[PET-MAD-S 1.6 (machine-learned potential)] monoclinic AlSc2YN4 (#5), -1.5% (100) biaxial strain: energy difference ΔE with respect to the unstrained lattice = 7.370 meV/atom, average in-plane stress (tensile positive) = -7.089 GPa
[PBE] orthorhombic MoW2Si6 (#21), [100] axis strained uniaxially by +0.8%: energy difference ΔE with respect to the unstrained lattice = 0.959 meV/atom, uniaxial tensile stress (negative in compression) = 2.878 GPa
[CHGNet 0.3.0 (machine-learned potential)] orthorhombic Ta2O5 (#59), -1.5% (001) biaxial strain, out-of-plane dimension fixed: energy difference ΔE with respect to the unstrained lattice = 9.996 meV/atom, average in-plane stress (tensile positive) = -7.423 GPa
[PBE] cubic Cs2GeCl6 (#225), -2.25% (001) biaxial strain, out-of-plane dimension fixed: energy difference ΔE with respect to the unstrained lattice = 2.915 meV/atom, average in-plane stress (tensile positive) = -0.686 GPa
[PBE] tetragonal Zn2SnMgO4 (#111), [001] axis strained uniaxially by -1.6%: energy difference ΔE with respect to the unstrained lattice = 0.618 meV/atom
[PBE] 4H-BaRuO3 (P63/mmc), +3% biaxial strain in the (0001) plane: energy difference ΔE with respect to the unstrained lattice = 17.28 meV/atom, average in-plane stress (tensile positive) = 6.015 GPa
[PBE] trigonal Al3Ga2In3N8 (#156), [11-20] axis strained uniaxially by -1.2%: energy difference ΔE with respect to the unstrained lattice = 1.309 meV/atom, uniaxial tensile stress (negative in compression) = -2.631 GPa
[rev-vdW-DF2] trigonal AlGaNAs (#156), +4.5% axial strain along [1-100] at fixed cross-section (remark: doubtful): energy difference ΔE with respect to the unstrained lattice = 12.04 meV/atom
[MS2] cubic Li2S, +1% (001) biaxial strain: energy difference ΔE with respect to the unstrained lattice = 0.697 meV/atom, average in-plane stress (tensile positive) = 1.001 GPa
[Stillinger-Weber (force field)] trigonal Zn2CdS3 (#156), [11-20] axis strained uniaxially by -1.5%: energy difference ΔE with respect to the unstrained lattice = 1.458 meV/atom, uniaxial tensile stress (negative in compression) = -1.382 GPa
[PET-OMat-S (machine-learned potential)] orthorhombic MoW2O9 (#65), [010] axis strained uniaxially by +1.5%: energy difference ΔE with respect to the unstrained lattice = 3.440 meV/atom, uniaxial tensile stress (negative in compression) = 4.771 GPa
[PBE] ScInN2 (Cm), -2.25% uniaxial strain along [010]: energy difference ΔE with respect to the unstrained lattice = 6.306 meV/atom, uniaxial tensile stress (negative in compression) = -7.290 GPa